Compound, Space group, Case, Method, Atomic volume [Å³ per atom]
AlInO3, "P63/mmc, #194", "biaxial ε∥ = +0.75%, (0001) plane", PBEsol, 11.0
O6RuSn2Ta, "Fm-3m, #225", -, SevenNet-l3i5 (machine-learned potential), 13.0
Bi2Sb2Se3Te3, "Cm, #8", "biaxial ε∥ = +1.5%, (001) plane", PBE+D3(BJ), 30.3
CGe, "Cm, #8", uniaxial strain ∥ [010]: +1.2%, PBEsol, 12.4